YPd2Sn intermetallic (space group P63/mmc), (10-10) slab, thickness t = 3.9 Å; r²SCAN; surface energy 1.6 J/m2
Cu6InSn (space group P-6m2), (11-20) surface, 10.9 Å film; HISS (remark: doubtful: it includes the strain energy of another functional's geometry); surface energy 1.2 J/m2